{"compound": "barium thorium iridium germanide BaThIr₄Ge₄", "space_group": "P4/mmm", "method": "r²SCAN", "bulk modulus [GPa]": 107}
{"compound": "Y-Tc-Rh compound Y₂Tc₃Rh", "space_group": "P6₃/mmc", "system": "(101̄1) slab", "method": "PBEsol", "surface energy [J/m2]": 2.3}
{"compound": "B2O3", "space_group": "Cmcm", "method": "r²SCAN", "formation energy [eV/atom]": -2.5, "experimental value": "B2O3 (hexagonal, P3121): formation enthalpy = -1273.5 kJ/mol (298 K)"}
{"compound": "BiTeSe3", "space_group": "P21/m", "method": "r2SCAN+rVV10, for the best-conducting or the mean polarisation", "remark": "above a zero of ε1 at 0.53 eV that is too damped to count", "energy of the lowest plasmon for the best-conducting or the mean polarisation [eV]": 16.63}
{"compound": "beryllium palladium sulfide Be₂PdS₃", "space_group": "P4̄m2", "system": "temperature: 300", "method": "Boltzmann equation in PET-MAD, on a structure that the potential relaxed and DFT didn't", "mean lattice thermal conductivity at 300 K by the Boltzmann equation in a learned potential [W/(m K)]": 40.45, "lattice thermal conductivity in its best direction at 300 K by the Boltzmann equation in a learned potential [W/(m K)]": 53.67, "lattice thermal conductivity in its worst direction at 300 K by the Boltzmann equation in a learned potential [W/(m K)]": 14.03, "ratio of the best direction's lattice thermal conductivity to the worst's at 300 K by the Boltzmann equation in a learned potential": 3.83, "mean lattice thermal conductivity with one isotope of each element at 300 K by the Boltzmann equation in a learned potential [W/(m K)]": 44.39, "mean width of the phonons, as a share of their frequency, at 300 K by the Boltzmann equation in a learned potential [%]": 0.33}
{"compound": "Pd-Ag-Hg compound Pd₂AgHg", "space_group": "P4/mmm", "system": "(101) slab", "method": "r²SCAN", "work function [eV]": 4.4}
{"compound": "Ba3Bi4", "space_group": "Fdd2", "method": "r2SCAN+rVV10", "density [g/cm³]": 7.13, "energy above competing phases [meV/atom]": 21, "cohesive energy [eV/atom]": 3.38}
{"compound": "tin tungsten oxide Sn₄WO₁₁", "space_group": "P1̄", "method": "PBEsol", "volume [Å³/atom]": 12}
{"compound": "Be₇SiN₆", "space_group": "P4̄m2", "system": "temperature: 300", "method": "r²SCAN", "lattice thermal conductivity along c at 300 K by the Boltzmann equation in r2SCAN [W/(m K)]": 12.71}
{"compound": "Tl₄Al₃Ge₃O₁₂F", "space_group": "P4̄3n", "method": "HSE06", "calculated band gap [eV]": 4.8}
{"compound": "SrCaIn4Sb2As2", "space_group": "P-3m1", "system": "(01-11) surface", "method": "r2SCAN+rVV10", "work function [eV]": 4.0}
{"compound": "barium lead oxide Ba₂Pb₃O₈", "space_group": "C2/m", "method": "r²SCAN", "formation energy [eV/atom]": -1.7}